Calculated properties

Calculations on orthorhombic VMgOF3 (No. 20) with PBE+U yield a formation energy of -3.3 eV/atom. With DFT (LDA), we obtain for orthorhombic NiNbGe2Si2 (No. 22) (remark: doubtful: it includes the strain energy of another functional's geometry) a formation energy of -0.1 eV/atom. Calculations on tetragonal MgCaNCl (No. 119) with DFT-PBE yield a formation energy of -1.1 eV/atom. With r²SCAN+rVV10, we obtain for orthorhombic Mo3WSe8 (No. 25) a formation energy of -0.7 eV/atom. Calculations on tetragonal Ge4Si (No. 119) with DFT (LDA) yield a formation energy of 0.0 eV/atom. With SevenNet-l3i5+D3(BJ) (machine-learned potential), we obtain for MgCd2HgTe4 (Cm) a formation energy of -0.4 eV/atom. Calculations on cubic Al4YLa3O12 (No. 229) with SCAN (remark: doubtful: it includes the strain energy of another functional's geometry) yield a formation energy of -3.7 eV/atom. With DFT-PBEsol, we obtain for Cs2Pb2F3I3 (Pmm2) (remark: doubtful: it includes the strain energy of another functional's geometry) a formation energy of -1.7 eV/atom. With DFT-PBE, we obtain for TbCo3Ni2Ge (P63/mmc) a formation energy of -0.3 eV/atom. Calculations on tetragonal Cd2SSe (No. 129) with SevenNet-l3i5 (machine-learned potential) yield a formation energy of -0.5 eV/atom. With DFT-r2SCAN, we obtain for orthorhombic Cd3SeTe2 (No. 44) a formation energy of -0.6 eV/atom. Calculations on LaYSc2O6 (P4/mmm) with RPBE yield a formation energy of -3.0 eV/atom. Calculations on orthorhombic WNbSi4 (No. 65) with MACE-MPA-0 (machine-learned potential) yield a formation energy of -0.4 eV/atom. With MACE-MPA-0 (machine-learned potential), we obtain for Sr2TaSnO6 (Fm-3m) a formation energy of -2.7 eV/atom. Calculations on monoclinic Ni3RuN (No. 12) with PET-OMat-S (machine-learned potential) yield a formation energy of 0.2 eV/atom. Calculations on rhombohedral Al2Ga2AsSb3 (No. 160) with PET-OMat-S (machine-learned potential) yield a formation energy of -0.2 eV/atom.